First-principles data

formula	theory	remark	adsorption energy from the free atom (negative if bound) [eV]
one Cu ad-atom on Cu(111), θ_Cl = 1/4	r2SCAN+rVV10	this method missed its lab check on metal adatoms; the added element's arrangement is assumed	-3.636